Computed values

HSE06 on r2SCAN geometries gives an H atom (of a hydroxyl; nearest O at 1.002 and 1.59 Å; its O has Ga at 1.88 Å (which has 4 O), In at 2.14 Å (5 O)) at interstitial H (charge -1; as a hydroxyl; nearest metals Ga at 2.4 Å, Zn at 2.7 Å, In at 2.7 Å, In at 2.9 Å and Ga at 2.9 Å) in a-InGaZnO4 (low density, 4.75 g/cc) (remark: such values missed their lab check, which had only other elements; a learned potential made the glass; it may ionize in a larger cell; metals trap two of the electrons, and in HSE06 such forms are almost never as stable as charge +1) a quadrupole coupling C_Q of ²H of 0.184 MHz and a field-gradient asymmetry η of 0.13.